Calculated properties

According to r²SCAN, the (010) surface of Cd3SeTe2 (Imm2) (6.7 Å film) has an electron affinity of 3.8 eV.

According to PBEsol+D3(BJ), Al₃As₂Sb (100) (#44) (6.2 Å film) has an electron affinity of 5.0 eV.

At the rSCAN level, a sheet of Sn₂ZrSe₃S₃ (remark: doubtful) shows an electron affinity of 5.7 eV.

As measured, TiO2 (rutile, P42/mnm) has an electron affinity of 4 eV (single crystal, vacuum-reduced n-type, derived using Au work function 4.9 eV, Au Schottky barrier height). According to PBEsol, the (100) face of TiO₂(B) (#12) (17.5 Å film) (remark: doubtful: a label or description may not fit the structure that was computed) has an electron affinity of 4.4 eV.

According to PBEsol+D3(BJ), a sheet of Sn2S3Se (Pm) (2 layers) has an electron affinity of 5.4 eV.

According to LDA, a sheet of SbGaSe₂Te (#160) (1 layer) (remark: doubtful) has an electron affinity of 4.6 eV.

At the PBE+D3 level, a sheet of InS (#194) (1 layer) shows an electron affinity of 4.3 eV.

As measured, InN (P63mc) has an electron affinity of 5.7 eV. At the AM05 level, the (110) surface of InN (F-43m) (8.9 Å film) shows an electron affinity of 4.6 eV.

According to PBEsol, Sn₄PbSe₅ (100) (#139) (8.5 Å film) has an electron affinity of 3.9 eV.

According to HSE06, a sheet of AlN has an electron affinity of 2.1 eV.

According to LDA, a sheet of ordered W₀.₅Mo₀.₅SSe (#8) (2 layers) (remark: doubtful) has an electron affinity of 4.4 eV.

According to PBEsol+D3(BJ), the (001) surface of α-Sn (Fd-3m) (10.0 Å film, hydrogen-capped) has an electron affinity of 4.5 eV.

When SiO2 (phase not stated) is measured, the electron affinity is 0.9 eV. At the PBEsol level, the (110) face of orthorhombic tridymite (SiO₂) (#20) (13.1 Å film) shows an electron affinity of 4.8 eV.

Measurements on GaN (wurtzite, P63mc) find an electron affinity of 4.2 eV. According to PBE, zincblende GaN (110) (#216) (6.4 Å film) has an electron affinity of 4.1 eV.

According to PW91, lonsdaleite Si (11-20) (7.6 Å film, hydrogen-capped) has an electron affinity of 3.3 eV.

According to PBE, the (010) surface of Ba2Sn (Pnma) (11.4 Å film) has an electron affinity of 2.2 eV.

According to r2SCAN+D3(BJ), the (11-20) surface of Zn2SeTe (P3m1) (4.2 Å film) has an electron affinity of 2.8 eV.

According to PBE, the (11-20) surface of akimotoite (MgSiO3) (R-3) (4.8 Å film) has an electron affinity of 3.0 eV.

At the MS2 level, BAlN₂ (11-20) (#156) (4.3 Å film) shows an electron affinity of 2.8 eV.

According to PBEsol, the (10-10) surface of Li3Bi (P63/mmc) (8.3 Å film) has an electron affinity of 3.6 eV.

According to PBE, a sheet of ordered W₀.₅Mo₀.₅Se₁.₅Te₀.₅ (#10) (1 layer) (remark: doubtful) has an electron affinity of 3.4 eV.

According to r2SCAN+D3(BJ), a sheet of Sb2SeTe2 (R3m) (2 layers) (remark: doubtful) has an electron affinity of 5.0 eV.

At the PBE level, TiGeO₄ (010) (#65) (9.6 Å film) shows an electron affinity of 6.6 eV.

According to r²SCAN, the (100) surface of HfSiTe (P4/nmm) (5.5 Å film) has an electron affinity of 4.4 eV.